First-principles data

Calculations on a substitutional Ge atom paired with the C interstitial (Ge_Si–C_i) in silicon (charge -1, spin 1/2, about Cs symmetry, nucleus: Si with 4 Si at 2.36 to 2.43 Å, 5.72 Å from the atom with the most spin) with hybrid DFT (HSE06) yield a net spin within the atom's Voronoi cell of 0.038 electrons, a local s-channel spin population (PAW-sphere projection) of 0.008 electrons and a PAW-sphere p spin population of the atom of 0.012 electrons.